compound, symmetry, method, result
Mn2AgRbBr8, P-3, r2SCAN+U+rVV10, Mn–Br nearest-neighbor distance 2.44 Å; Ag–Br nearest-neighbor distance 2.68 Å; Rb–Br nearest-neighbor distance 3.72 Å
Nb2CSe2, R-3m, r2SCAN+rVV10, elastic constant C11 258 GPa; elastic constant C12 52.3 GPa; elastic constant C13 22.9 GPa; elastic constant C33 56.6 GPa; elastic constant C44 12.2 GPa; elastic constant C14 -4.6 GPa
In5Au2Sr, Immm, r2SCAN meta-GGA, elastic constant C11 87.8 GPa; elastic constant C12 40.0 GPa; elastic constant C13 34.4 GPa; elastic constant C22 114 GPa; elastic constant C23 45.9 GPa; elastic constant C33 94.8 GPa
SiAs2 (silicon diarsenide), Pnma, r2SCAN+rVV10, principal EFG component V_zz at the Si site -0.74 ×10²¹ V/m²; asymmetry parameter of the electric field gradient at Si 0.79
TaP2O7, Pa-3, r2SCAN meta-GGA, P–O nearest-neighbor distance 1.51 Å; Ta–O nearest-neighbor distance 2.02 Å
Mg3GaSn4, Pmmm, r2SCAN meta-GGA, volume per atom 23.3 Å³/atom
GaNb4C3, P63/mmc, r2SCAN meta-GGA, reflectance at 450 nm 57 %; reflectance at 550 nm 59 %; reflectance at 633 nm 59 %; reflectance at 650 nm 58 %
MnTaTi, Imma, r2SCAN meta-GGA, Ta–Mn nearest-neighbor distance 2.55 Å; Ti–Mn nearest-neighbor distance 2.85 Å
PaY2Rb2Te6, C2/m, r2SCAN+rVV10, density-of-states mass of conduction electrons 4.2 mₑ; 300 K effective density of conduction-band states N_C 2.2e+20 per cm³; CB1–CB2 separation within the CBM spin channel 0.00 eV; energy of the opposite-spin conduction band minimum above the CBM 0.10 eV; hole density-of-states effective mass 16 mₑ; effective density of states in the valence band at 300 K 1.5e+21 per cm³
Bi25O38, P1, r2SCAN meta-GGA, elastic constant C44 26.2 GPa; elastic constant C55 35.2 GPa; elastic constant C66 33.2 GPa; elastic constant C14 1.5 GPa; elastic constant C15 1.6 GPa; elastic constant C16 1.2 GPa
ScCsF4, Pmmn, r2SCAN + SOC, spin splitting of the valence band 0.00 meV; VB spin-splitting coefficient α 0.00 eV Å; energy separation of the spin-split conduction bands 0.00 meV; spin-splitting coefficient α_CB 0.00 eV Å
KBi(C2O4)2·5H2O, Fdd2, r2SCAN+rVV10, principal EFG component V_zz at the K site 2.27 ×10²¹ V/m²; asymmetry parameter of the electric field gradient at K 0.56; magnitude of the K quadrupole coupling constant 3.31 MHz; highest pure quadrupole resonance frequency of potassium 1.74 MHz; principal EFG component V_zz at the Bi site 8.68 ×10²¹ V/m²; asymmetry parameter of the electric field gradient at Bi 0.50
L12 Pd3Sn, Pm-3m, r2SCAN meta-GGA, bulk modulus B_0 167 GPa
V2Ta2C3, C2/m, r2SCAN meta-GGA, magnitude of the V quadrupole coupling constant 7.78 MHz; highest pure quadrupole resonance frequency of vanadium 1.65 MHz
Zn3Ni6Mn, P21/m, r2SCAN meta-GGA, ⟨V_Bader⟩(Mn) 10.5 Å3; ⟨V_Bader⟩(Ni) 11.8 Å3; ⟨V_Bader⟩(Zn) 11.0 Å3
Cu3SeAt, Cm, r2SCAN+rVV10, formation energy from the elements -0.06 eV/atom